Crystal & Space group & Case & Theory & Remark & Result \\
\hline
diamond cubic Si & Fd$\bar{3}$m & Li$_\text{i}$-Ga$_\text{Si}$ pair, charge 0, atom: Li with 1 Ga at 2.39 Å and 9 Si at 2.48 to 2.79 Å, part of the defect & HSE06 ΔSCF on r2SCAN geometries & such values missed their lab check, which had only other elements; one k-point can split like atoms by about 0.3 eV & Li 1s core-level shift with respect to the lithium interstitial in the +1 charge state -0.53 eV \\
Au & Fm$\bar{3}$m & substitutional Ga on the Au site at the (111) intrinsic stacking fault & r2SCAN (VASP) & - & Bader charge of Ga at the site nearest the fault plane 0.7 e; d$_{min}$(Ga–Au) at the site closest to the fault plane 2.888 Å; off-center displacement of Ga at the site closest to the fault plane 0.02 Å; net atomic charge of Ga from Bader analysis, far from the fault 0.7 e; minimum Ga–Au distance far from the fault plane 2.888 Å; distance of the Ga atom from its ideal site in the bulk-like region far from the fault 0.00 Å \\